DFT results

Task: estimate the ωB97M-V/C-PCM//B3LYP-D4 result for the aqueous cleavage of the Ge-O bond of GeH3-OH by H2O2 (keeping its O-O bond) (associative pathway, 3 additional explicit waters, etchant concentration 1 mol/L) (remark: this method missed its lab check; the change with temperature is unreliable).
Answer: lg(k/s⁻¹) per bond from Eyring theory at 80 °C and c(etchant) = 1 mol/L -2.6

Q: What does PBE0-D3(BJ)/SMD//B3LYP-D4 give for OH⁻-induced splitting of Ge(SiH3)2F-SiH3 (SiGe model cluster) at its Ge–Si bond under aqueous conditions (associative pathway, 3 additional explicit waters, etchant concentration 1 mol/L) (remark: this method missed its lab check; the change with temperature is unreliable; ωB97M-V's barriers for Ge and SiGe are far above those from measured etch rates)?
A: The lg(k/s⁻¹) per bond from Eyring theory at 80 °C and c(etchant) = 1 mol/L is -4.9.

Task: estimate the PBE0-D3(BJ)/SMD//B3LYP-D4 result for the breaking of the Si-N bond in a cluster model of SiCN, Si(NH2)3-NHSi(CH3)3, on reaction with F⁻ in the aqueous phase (associative pathway, 3 additional explicit waters, etchant concentration 1 mol/L) (remark: this method missed its lab check; the change with temperature is unreliable; ωB97M-V's Si-N barriers are far below those from measured etch rates).
Answer: lg(k/s⁻¹) per bond from Eyring theory at 80 °C and c(etchant) = 1 mol/L -0.7

Q: What does r2SCAN-D4/SMD//B3LYP-D4 give for the oxidation in water of the germanium–hydrogen bond of GeH(GeH3)2-H, a cluster representing germanium, by H2O2 (one-step oxidation pathway at c_etchant = 1 M, model with 4 additional explicit H₂O) (remark: this method missed its lab check; the change with temperature is unreliable; B3LYP-D4 and ωB97M-V disagree, so the saddle may be misplaced; ωB97M-V's barriers for Ge and SiGe are far above those from measured etch rates)?
A: The lg(k/s⁻¹) per bond from Eyring theory at 80 °C and c(etchant) = 1 mol/L is -1.6.